Q: What does DFT (LDA) give for Mg6Sb3As (Cm)?
A: The enthalpy of formation is -0.45 eV per atom.

Task: estimate the RPBE result for W2IrAg (Pmm2) (remark: doubtful: it includes the strain energy of another functional's geometry).
Answer: enthalpy of formation 0.29 eV per atom